Compound, Symmetry, System, Functional, Remark, ω_max(Γ) [cm^-1]
MnPd3, Pm-3m, on the lattice of MnNi3, PBEsol, without LO-TO splitting, 401
potassium sodium rubidium selenide KNaRb2Se2, "P4mm, No. 99", -, SevenNet-l3i5 (machine-learned potential), without LO-TO splitting, 178